DFT results

cubic ScInGe in F-43m, #216 was studied in PET-MAD-S 1.6 (machine-learned potential), where its formation energy equals 0.12 eV per atom.
Within DFT-PBE, tetragonal ZrTaCoSi2 in I-4m2, #119 is found to have a formation energy of -0.45 eV per atom.
Sr2ZrTiO6 in P4mm was studied in DFT-PBE, where its formation energy equals -3.22 eV per atom.
Within SevenNet-0 (machine-learned potential), tetragonal SnZnO2 in P4/nmm, #129 (remark: doubtful: it includes the strain energy of another functional's geometry) is found to have a formation energy of -1.20 eV per atom.
orthorhombic In2CrF5 in Cmcm, #63 was studied in PBE+U, where its formation energy equals -2.48 eV per atom.
TaNb2P3 in Immm was studied in DFT-PBE, where its formation energy equals -0.58 eV per atom.
Within PBEsol+D3(BJ), monoclinic CdC2Se2 in Pc, #7 (remark: doubtful: it includes the strain energy of another functional's geometry) is found to have a formation energy of 0.88 eV per atom.
NbVNi6 in C2/m was studied in DFT-PBE (remark: doubtful: it includes the strain energy of another functional's geometry), where its formation energy equals -0.26 eV per atom.
Within PET-OMat-S (machine-learned potential), Ag3Al5 in Amm2 is found to have a formation energy of -0.04 eV per atom.
Within DFT-r2SCAN, a nanosheet of indium monotelluride (InTe) is found to have a formation energy of -0.46 eV per atom.
Within PBE+D3, rhombohedral As2SeTe2 in R-3m, #166 (remark: doubtful: it includes the strain energy of another functional's geometry) is found to have a formation energy of -0.15 eV per atom.
AgTlS2 in I-4m2 was studied in SevenNet-l3i5 (machine-learned potential) (remark: doubtful: it relaxed to a cell whose proportions differ from the given one's by over 8%), where its formation energy equals 0.09 eV per atom.
Within DFT-r2SCAN, monoclinic zinc tungstate (ZnWO4) in C2/c, #15 (remark: doubtful: it includes the strain energy of another functional's geometry) is found to have a formation energy of -2.08 eV per atom. Measurements on ZnWO4 (P2/c) find a formation enthalpy of -293 kcal/mol (298 K).
Within DFT-PBEsol, orthorhombic La2Al3Pb in Pmm2, #25 is found to have a formation energy of -0.45 eV per atom.
monoclinic Ta3VS10 in Pm, #6 was studied in DFT-PBE (remark: doubtful: it includes the strain energy of another functional's geometry), where its formation energy equals -0.59 eV per atom.
tetragonal GeSb2S4 in I-4m2, #119 was studied in RPBE (remark: doubtful: it includes the strain energy of another functional's geometry), where its formation energy equals -0.06 eV per atom.